amorphous indium-zinc oxide (5:1 In:Zn), O atom (bonded to 4 In; 3.28 Å from the defect) at an O vacancy holding one H (charge +1; as H on metal; the missing O was bonded to 1 In and 2 Zn; nearest metals Zn at 1.8 Å, Zn at 1.9 Å, In at 2.0 Å, In at 3.2 Å and In at 3.7 Å) by LAK on r²SCAN geometries (remark: such values missed their lab check; a learned potential made the glass) → quadrupole coupling C_Q of ¹⁷O 3.02 MHz
otherwise clean Ge(001)-2×1, reaction PHC(CH3)3* → PC(CH3)3* + H* (decomposition of an adsorbed fragment; the group's H moves to a surface Ge atom that is three or more bonds from its site, and its P atom bonds to a surface Ge atom that is two bonds from its site) at the two atoms of one dimer (Ge-PHC(CH3)3 and Ge-H), 2.56 nm² cell by r²SCAN+rVV10 → zero-point correction to the activation barrier -0.10 eV, zero-point correction to the reaction energy -0.03 eV
first transition state in the aqueous cleavage of the Si-H bond of SiH(SiH3)2-H (a cluster model of silicon) by water, 6 further explicit waters, in pure water, associative path; at this point: Si-O forms and 2 H transfers by B3LYP-D4/C-PCM → Si-H distance (bond to the leaving group) 1.600 Å, magnitude of the imaginary frequency 634 cm-1, Si-O distance (forming bond) 1.970 Å, angle between the forming bond and the bond to the leaving group 176 degrees
heavily Mg-doped InAlP2 (P-4m2) with 6.25% substitution on the Al sublattice (6.8×10²⁰ cm⁻³), ordered alloy, periodic array of neutral dopants, at the undoped r2SCAN lattice, no spin-orbit coupling by TASK on r²SCAN geometries (remark: not checked against measurements) → shift of the valence band edge on doping (aligned at the host's cores) 0.046 eV, spectral weight kept by the valence band edge 98 %, share of the valence band edge on Mg 0.2 %, shift of the conduction band edge on doping (aligned at the host's cores) 0.050 eV, spectral weight kept by the conduction band edge 98 %, share of the conduction band edge on Mg 0.2 %
beta-Ga2O3 (C2/m), Hf on Ga's site next to Li on Ga's site, charge -1, on the Ga site with 6 O at 1.94 to 2.07 Å, atom: Hf with 6 O at 1.94 to 2.24 Å, part of the defect by r2SCAN → Bader charge of Hf (ground state) 2.62 e
HfC (Fm-3m, #225), decohesion between adjacent (110) planes, cut between atomic planes 1.64 Å apart, with Hf and C outermost on both sides by r2SCAN → traction (at a rigid opening of 1.4 Å) 31.8 GPa, traction (at a rigid opening of 1.9 Å) 19.1 GPa, traction (at a rigid opening of 2.6 Å) 8.41 GPa, traction (at a rigid opening of 3.6 Å) 2.48 GPa
polar Pca2₁ phase of HfO2 with 6.25 cat.% La and 6.25 cat.% Ta, (001) film at +2% biaxial strain, one quasi-random Hf28La2Ta2O64 cell, uniform polarization reversal with the polar and spacer layers swapping roles by r²SCAN+rVV10 (remark: not checked against measurements; the path passes a structure below both polar states; the band's highest image may be no saddle) → switching barrier 13.4 meV per formula unit
CuAu-type InGaAs2, Ag_Ga defect, In and Ga in alternate (001) planes (the real alloy is mostly random), charge -2, atom: As with 1 Ga at 2.41 Å, 1 Ag at 2.55 Å and 2 In at 2.58 Å, 2.5 Å from the defect by HSE06 ΔSCF on r²SCAN geometries (remark: such values missed their lab check; one k-point can split like atoms by about 0.3 eV) → core-level As 3d binding-energy shift (relative to the perfect crystal) -0.92 eV